Computed values

[r2SCAN+D3(BJ)] ordered Zr₀.₂Ti₀.₈S₂ [P3̄m1]: unit cell dimension a = 3.463 angstrom, cell parameter along the c axis = 28.59 angstrom
[r2SCAN] BaCuSn [P6₃/mmc]: unit cell dimension a = 4.514 angstrom, cell parameter along the c axis = 10.26 angstrom